compound	space group	case	functional	result
ordered In0.75Ga0.25Sb	No. 215	-	r²SCAN+rVV10	bulk modulus B 47 GPa
ordered Hf0.5Ti0.5N	No. 123	external pressure of 7.5 GPa	r²SCAN+rVV10	near-Fermi-level density of states (DOS, window half-width ≈ 0.2 eV) 0.371 states/eV per atom; ⟨v_F⟩ 8.014 10⁵ m/s